First-principles data

W(CH3)3(CH)/W(110) adsorption system | optB88-vdW//rev-vdW-DF2 (remark: the same calculation in rev-vdW-DF2 missed its lab check) | energy of formation from W(s), CH4(g) and H2(g): 1.79 eV